Calculated properties

At the GGA-PBEsol level, neutral Vac(O) (next to 1 Mo) in tetragonal TiV2MoO10 in P4 (28 atoms per supercell) (remark: doubtful: the moment doesn't fit the electron count, so bands are partly filled on this k-mesh) shows a net spin moment of the cell of 1.679 μB and a largest spin moment on one atom of 0.487 μB.
At the rMS-RPBEl level, Se(P) in paraelectric SnPS3 (1/8 substitution) shows a net spin moment of the cell of 1 μB and a largest spin moment on one atom of 0.323 μB.
According to r²SCAN+rVV10, a neutral P vacancy (next to 4 Ga) in In3Ga5P2Sb6 in Pmm2 (32-atom cell) (remark: doubtful) has a net spin moment of the cell of 0.445 μB and a largest spin moment on one atom of 0.041 μB.
According to r²SCAN+SOC, Eu(La) (site 1 of 2) in C-type La2O3 (1/16 substitution) has a net spin moment of the cell of 5.978 μB, a largest spin moment on one atom of 5.890 μB and a largest orbital moment on one atom, in size of 0.414 μB.
At the r²SCAN level, Ag(Mn) (site 2 of 3) in rhombohedral Mn3WO6 in R3 (1/12 substitution) shows a net spin moment of the cell of 16 μB and a largest spin moment on one atom of 4.302 μB.
According to r²SCAN+D3(BJ), neutral Vac(N) (next to 2 S) in triclinic VS2N3Cl2 in P-1 (32 atoms per supercell) has a net spin moment of the cell of 1 μB and a largest spin moment on one atom of 0.731 μB.
At the LMBJ level, neutral V(N) (next to 2 Al and 2 B) in tetragonal AlBN2 in P-4m2 (32 atoms per supercell) (remark: doubtful) shows a net spin moment of the cell of 0.500 μB and a largest spin moment on one atom of 0.121 μB.
At the PBEsol+SOC level, substitutional vanadium on the Hf site in tetragonal HfSiO4 in I41/amd (25% V-doped) shows a net spin moment of the cell of 1 μB, a largest spin moment on one atom of 0.999 μB and a largest orbital moment on one atom, in size of 0.036 μB.
At the GGA-PBEsol level, Zn(Co) (next to 10 Co and 2 Fe) in hexagonal FeCo5 in P-62m (1/30 substitution) (remark: doubtful) shows a net spin moment of the cell of 59.36 μB.
At the HSE03 level, Ru(Ta) in tetragonal Ta2VO6 in P42/mnm (1/8 substitution) (remark: not the ground state) shows a net spin moment of the cell of 9 μB.
At the rVV10 level, Bi(Te) (site 2 of 2) in rhombohedral TaTe2H in R3m (1/32 substitution) (remark: doubtful: the moment doesn't fit the electron count, so bands are partly filled on this k-mesh) shows a net spin moment of the cell of 0.507 μB and a largest spin moment on one atom of 0.091 μB.
According to GGA-PBEsol, Ga(Ge) in rhombohedral CaB2GeO6 in R-3 (1/4 substitution) has a net spin moment of the cell of 1 μB and a largest spin moment on one atom of 0.062 μB.
According to r²SCAN, neutral V(As) (site 3 of 7) in rhombohedral In5Ga2As7 in R3m (42 atoms per supercell) (remark: doubtful: the moment doesn't fit the electron count, so bands are partly filled on this k-mesh) has a net spin moment of the cell of 0.556 μB and a largest spin moment on one atom of 0.060 μB.
According to mBEEF, Si(N) in hexagonal Sr2H3NO6 in P-62m (16.7% Si-doped) has a net spin moment of the cell of 1 μB and a largest spin moment on one atom of 0.055 μB.
At the mBEEF level, Au(Mg) in hexagonal MgMoN2 in P63/mmc (1/8 substitution) (remark: doubtful) shows a net spin moment of the cell of 0.399 μB and a largest spin moment on one atom of 0.139 μB.
At the GGA-PBEsol level, Cu(Zn) (site 1 of 2) in tetragonal ordered Cd0.2Zn0.8O in I-4m2 (1/20 substitution) shows a net spin moment of the cell of 1.074 μB and a largest spin moment on one atom of 0.574 μB.
At the GGA-PBEsol level, Cu(Mg) in wolframite-type MgWO4 in P2/c (1/4 substitution) shows a net spin moment of the cell of 1 μB and a largest spin moment on one atom of 0.630 μB.
At the GGA-PBEsol level, neutral V(Sr) in rhombohedral ordered Sr0.5Ca0.5S0.5Se0.5 in R3m (28 atoms per supercell) (remark: doubtful: the moment doesn't fit the electron count, so bands are partly filled on this k-mesh) shows a net spin moment of the cell of 1.224 μB and a largest spin moment on one atom of 0.185 μB.
According to GGA-PBEsol, Ga(Si) in monoclinic SiWO5 in C2/c (1/4 substitution) has a net spin moment of the cell of 0.976 μB and a largest spin moment on one atom of 0.082 μB.
At the r²SCAN level, neutral V(O) (next to 1 Hf and 1 Mn) in trigonal Ba3Hf2MnO9 in P-3m1 (30 atoms per supercell) shows a net spin moment of the cell of 8 μB and a largest spin moment on one atom of 3.382 μB.
At the vdW-DF-C09 level, Ba substituting for Rb in Rb2RhF6 in P-3m1 (1 in 6) shows a net spin moment of the cell of 2 μB and a largest spin moment on one atom of 0.447 μB.
At the BLYP+D3(BJ) level, O(N) (next to 1 Ge and 3 Si) in rhombohedral ordered Sn0.5GeSi1.5N4 in R-3m (1/16 substitution) (remark: doubtful: the moment doesn't fit the electron count, so bands are partly filled on this k-mesh) shows a net spin moment of the cell of 0.537 μB and a largest spin moment on one atom of 0.245 μB.
According to LDA, neutral V(P) (next to 4 Al) in orthorhombic ordered Ga0.25Al0.75P in Amm2 (32 atoms per supercell) has a net spin moment of the cell of 0.904 μB and a largest spin moment on one atom of 0.066 μB.
According to r²SCAN, neutral V(Na) in rhombohedral NaSr3TaO6 in R-3c (44 atoms per supercell) has a net spin moment of the cell of 1 μB and a largest spin moment on one atom of 0.137 μB.